transition-state theory on r2SCAN+rVV10 gives the etch step (*O)2SiF2 + HF(g) + HF(g) → (*O)SiF3 + *OH + HF(g) (HF breaking the Si-O back bond, with a second HF as the proton's relay; once the site has reacted with 1 HF) on amorphous SiO2 with 1.4 free OH per nm² (at the Si that starts bonded to F at 1.58, F at 1.58, O at 1.59 and O at 1.61 Å, whose 1.59 Å bond breaks, 1.45 nm² cell) (remark: this method missed its lab check on barriers; one patch of a glass that a learned potential made; one site of one small amorphous model; other bonds change too; the surface is metastable, as it has a lower form) a log10 of the rate constant of crossing the barrier in s⁻¹ (from the adsorbed state, 25 °C) of -7.1, a log10 of the rate constant of crossing the barrier in s⁻¹ (from the adsorbed state, 250 °C) of 0.6 and a log10 of the rate constant of crossing the barrier in s⁻¹ (from the adsorbed state, 600 °C) of 4.6.